Calculated properties

a-InGaZnO (In:Ga:Zn = 1:1:2), Ga atom (bonded to 4 O; 3.96 Å from the defect) at an O vacancy (charge +2; the missing O was bonded to 4 Zn; nearest metals Zn at 2.2 Å, Zn at 2.5 Å, Zn at 2.6 Å, Ga at 3.3 Å and Ga at 3.6 Å)
functional: DFT (r2SCAN)
remark: such values missed their lab check; a learned potential made the glass
⁷¹Ga QCC (C_Q): 16.5 MHz
electric field gradient asymmetry parameter: 0.73

a-InGaZnO (In:Ga:Zn = 3:2:1), Ga atom (bonded to 4 O; 3.89 Å from the defect) at an O vacancy (charge 0; the missing O was bonded to 1 In, 1 Ga and 2 Zn; nearest metals In at 1.7 Å, Zn at 1.9 Å, Zn at 2.2 Å, Ga at 2.6 Å and In at 3.6 Å)
functional: DFT (r2SCAN)
remark: such values missed their lab check; a learned potential made the glass; includes a lasting rearrangement of the glass
⁷¹Ga QCC (C_Q): 13.0 MHz
electric field gradient asymmetry parameter: 0.15

gallium zinc oxide (amorphous, 5 Ga per 1 Zn), Ga atom (with a share of the trapped electrons; neighbours O at 1.88, 1.94 and 2.08 Å; nearest metal Ga at 2.38 Å; 4.11 Å from the defect) at interstitial H (charge -1; as a hydroxyl; nearest metals Ga at 2.4 Å, Ga at 2.5 Å, Ga at 2.9 Å, Ga at 3.0 Å and Ga at 3.2 Å)
functional: LAK on r2SCAN geometries
remark: such values missed their lab check; a learned potential made the glass; metals trap two of the electrons; includes a lasting rearrangement of the glass
⁷¹Ga QCC (C_Q): -35.4 MHz
electric field gradient asymmetry parameter: 0.49

amorphous In-Ga oxide (In:Ga = 1:2), Ga atom (bonded to 5 O; 3.39 Å from the defect) at an O vacancy holding one H (charge -1; as H on metal; the missing O was bonded to 1 In and 3 Ga; nearest metals Ga at 1.4 Å, Ga at 2.0 Å, Ga at 2.3 Å, In at 3.1 Å and Ga at 3.3 Å)
functional: HSE06 on r2SCAN geometries
remark: such values missed their lab check; a learned potential made the glass; metals trap two of the electrons, and in HSE06 such forms are almost never as stable as charge +1
⁷¹Ga QCC (C_Q): 18.3 MHz

gallium zinc oxide (amorphous, 1 Ga per 1 Zn), Ga atom (bonded to 4 O; 3.55 Å from the defect) at interstitial H (charge -1; as H on metal; nearest metals Zn at 1.6 Å, Zn at 1.7 Å, Ga at 3.2 Å, Ga at 3.2 Å and Ga at 3.5 Å)
functional: DFT (r2SCAN)
remark: such values missed their lab check; a learned potential made the glass; usually not the lowest form at this charge; includes a lasting rearrangement of the glass
⁷¹Ga QCC (C_Q): -11.4 MHz
electric field gradient asymmetry parameter: 0.58

amorphous Ga2O3, Ga atom (bonded to 5 O at 1.87 to 2.34 Å), defect-free, quenched sample 5
functional: HSE06 on r2SCAN geometries
remark: such values missed their lab check; a learned potential made the glass
⁷¹Ga QCC (C_Q): 14.4 MHz

a-InGaZnO (In:Ga:Zn = 2:3:1), Ga atom (bonded to 4 O; 3.50 Å from the defect) at an O vacancy holding one H (charge +1; as H on metal; the missing O was bonded to 1 In and 2 Ga; nearest metals Ga at 1.6 Å, In at 2.5 Å, Ga at 2.8 Å, Ga at 2.8 Å and In at 3.2 Å)
functional: HSE06 on r2SCAN geometries
remark: such values missed their lab check; a learned potential made the glass; includes a lasting rearrangement of the glass; the sign means little, as η is near 1
⁷¹Ga QCC (C_Q): 9.1 MHz

gallium zinc oxide (amorphous, 1 Ga per 2 Zn), Ga atom (bonded to 4 O; 2.99 Å from the defect) at an O vacancy (charge +2; the missing O was bonded to 3 Zn; nearest metals Zn at 1.8 Å, Zn at 1.9 Å, Ga at 3.0 Å, Ga at 3.1 Å and Ga at 3.2 Å)
functional: LAK on r2SCAN geometries
remark: such values missed their lab check; a learned potential made the glass; includes a lasting rearrangement of the glass
⁷¹Ga QCC (C_Q): 26.1 MHz